Computed values

PET-OMat-S (machine-learned potential) predicts that InAl5Ga6As3Sb9 (Cm) has a bulk modulus B of 48 GPa.

DFT-r2SCAN predicts that a neutral Ti-on-Br antisite in TiBr3 (R-3) (32-atom cell) (remark: doubtful) has a spin polarization near the Fermi level of 83.35 %, a net magnetic moment of the simulation cell (spin only) of 9 Bohr magnetons and a largest atomic spin magnetic moment of 1.049 Bohr magnetons.

DFT-PBE predicts that ordered Si0.5Ge0.5 (P-6m2) has a lattice parameter a of 3.954 Å and a c of 6.521 Å.

HSE06@PBE gives a sheet of W2S3Se (Cm) (1 layer) a calculated E_gap of 2.31 eV.

DFT-PBEsol gives scandium tantalate (I-4m2) a Debye temperature derived from elastic moduli of 427.6 K.

DFT-PBE predicts that Cr3Si-type AlMo3 has a density of electronic states g(E) within roughly 0.4 eV on either side of the Fermi level of 0.429 states/eV per atom.

PBE+D3 gives Te3Se5 (Pm-3m) (remark: doubtful: the cell and its end members may not have kept one structure) a mixing energy relative to Te and Se in the Pm-3m structure of 8.878 meV atom⁻¹.

HSE06@PBE gives a neutral native oxygen interstitial in W2MgCdO8 (P2) (24 atoms/cell) a calculated max. energy gap near EF of 4.350 eV and a calculated energy gap between occupied and unoccupied states of 4.350 eV.

r2SCAN+D3(BJ)-ATM gives a (110) film of YSc2N3 (about 9 Å thick ({100} on the underlying cubic axes), with Ga for the outermost Y) an ionization potential of 4.40 eV.

DFT-r2SCAN gives Nb3Ag (P2/m) a lattice parameter a of 2.695 Å, a unit-cell parameter b of 4.748 Å and a c of 5.630 Å.

DFT-PBEsol predicts that a neutral mercury-site vacancy (next to 3 S and 1 Se) in Zn3Hg2S2Se3 (Cm) (30 atoms/cell) has a mean outward relaxation of the nearest neighbours around the defect of -0.227 Å and a displacement d_max of the most displaced host atom of 0.242 Å.

DFT-r2SCAN predicts that a neutral magnesium-site vacancy (site 1 of 2) in ordered Mg0.8Zn0.2O (R-3m) (40 atoms/cell) has a mean outward relaxation of the nearest neighbours around the defect of 0.131 Å and a displacement d_max of the most displaced host atom of 0.167 Å.